DFT results

ordered NaAuBaTe₀.₅Se₁.₅ (space group P1) | PBEsol | polycrystalline transverse sound velocity 1.338 km/s | elastic Debye temperature θ_D 143.4 K
MgCdZn2Te2S2 (space group Cm) | SevenNet-0+D3(BJ) (machine-learned potential) | polycrystalline transverse sound velocity 1.665 km/s | elastic Debye temperature θ_D 189.6 K
CuHg₂GaTeSe₂S (space group P1) | PET-OMat-S (machine-learned potential) | polycrystalline transverse sound velocity 1.688 km/s | elastic Debye temperature θ_D 188.1 K
CuAlSSe (space group Cc) | PBEsol | polycrystalline transverse sound velocity 2.769 km/s | elastic Debye temperature θ_D 342.7 K
BiSbNb₂O₈ (space group P1̄) | SevenNet-l3i5+D3(BJ) (machine-learned potential) | polycrystalline transverse sound velocity 2.498 km/s | elastic Debye temperature θ_D 344.7 K
CaNiPt2Al2 (space group Cmmm) | MACE-MPA-0 (machine-learned potential) | polycrystalline transverse sound velocity 2.631 km/s | elastic Debye temperature θ_D 338.9 K
Sr₄AsSe₂I (space group P2/m) | PBEsol | polycrystalline transverse sound velocity 2.280 km/s | elastic Debye temperature θ_D 237.8 K
HfNb₂Mn₃ (space group P4/mmm) | PBEsol | polycrystalline transverse sound velocity 2.886 km/s | elastic Debye temperature θ_D 396.9 K
Mg₂AsN₃ (space group Cmc2₁) | LDA | polycrystalline transverse sound velocity 4.335 km/s | elastic Debye temperature θ_D 632.9 K
ordered Ba₁.₅Sr₀.₅HfSe₀.₅S₃.₅ (space group P1) | MACE-MPA-0 (machine-learned potential) | polycrystalline transverse sound velocity 1.619 km/s | elastic Debye temperature θ_D 171.2 K
Ta3VSn4 (space group Amm2) | PET-OMat-S (machine-learned potential) | polycrystalline transverse sound velocity 1.796 km/s | elastic Debye temperature θ_D 213.7 K
Cs₂AgTaSe₄ (space group Fddd) | r2SCAN | polycrystalline transverse sound velocity 1.167 km/s | elastic Debye temperature θ_D 117.2 K
GaVO₄ (space group Cmcm) | r2SCAN | polycrystalline transverse sound velocity 3.772 km/s | elastic Debye temperature θ_D 552.8 K
Zn₂ZrO₄ (space group Pbam) | PBEsol | polycrystalline transverse sound velocity 3.176 km/s | elastic Debye temperature θ_D 467.5 K
AgInSnTeSe₃ (space group P1) | PBEsol | polycrystalline transverse sound velocity 1.585 km/s | elastic Debye temperature θ_D 171.7 K | directionally averaged hole effective mass (harmonic mean) 0.124 m_0
Pb2HfTiO6 (space group Imm2) | HSE06 | polycrystalline transverse sound velocity 2.504 km/s | elastic Debye temperature θ_D 344.6 K
ordered Cs₂MgSn₀.₅Si₀.₅ (space group Amm2) | PBEsol | polycrystalline transverse sound velocity 1.237 km/s | elastic Debye temperature θ_D 117.7 K
CoCu5 (space group P4/mmm) | PBEsol | polycrystalline transverse sound velocity 2.623 km/s | elastic Debye temperature θ_D 392.2 K
ordered ZnGe₀.₅Si₀.₅SbAs (space group C2) | PBEsol | polycrystalline transverse sound velocity 2.534 km/s | elastic Debye temperature θ_D 288.4 K
LiSb₃O₄Cl₂ (space group Amm2) | PBEsol | polycrystalline transverse sound velocity 2.278 km/s | elastic Debye temperature θ_D 299.4 K
ordered MgTe₀.₂₅S₀.₅Se₀.₂₅ (space group Pmm2) | PET-OMAD-S (machine-learned potential) | polycrystalline transverse sound velocity 2.269 km/s | elastic Debye temperature θ_D 257.2 K
TlSbCl₆ (space group C2/m) | PBEsol | polycrystalline transverse sound velocity 0.934 km/s | elastic Debye temperature θ_D 98.52 K
CdZnHg2STe3 (space group Amm2) | PBEsol | polycrystalline transverse sound velocity 1.541 km/s | elastic Debye temperature θ_D 165.5 K
MnCu₈ (space group I4/mmm) | PBEsol (remark: not the ground state) | polycrystalline transverse sound velocity 2.463 km/s | elastic Debye temperature θ_D 364.3 K
LiCu₂VSeS₃ (space group Cm) | PET-OMat-S (machine-learned potential) | polycrystalline transverse sound velocity 2.029 km/s | elastic Debye temperature θ_D 239.4 K
ZnAl₂Se₃S (space group Cm) | PBEsol | polycrystalline transverse sound velocity 2.621 km/s | elastic Debye temperature θ_D 307.1 K
PtPdAgZn (space group Pmmm) | HSE06 | polycrystalline transverse sound velocity 1.728 km/s | elastic Debye temperature θ_D 234.0 K
CoNi₅ (space group P6̄m2) | PBEsol | polycrystalline transverse sound velocity 3.210 km/s | elastic Debye temperature θ_D 489.9 K
ordered Sc₂Sn₀.₅Si₀.₅O₂ (space group Cmmm) | PBEsol | polycrystalline transverse sound velocity 2.903 km/s | elastic Debye temperature θ_D 384.1 K
Ca₄BiTeSBr (space group I4̄m2) | PBEsol | polycrystalline transverse sound velocity 2.367 km/s | elastic Debye temperature θ_D 255.2 K
Zr₆Zn₄InSn (space group I4/mmm) | PET-OMAD-S (machine-learned potential) | polycrystalline transverse sound velocity 2.440 km/s | elastic Debye temperature θ_D 304.8 K
IrGaS (space group Pmn2₁) | GAM | polycrystalline transverse sound velocity 2.566 km/s | elastic Debye temperature θ_D 326.0 K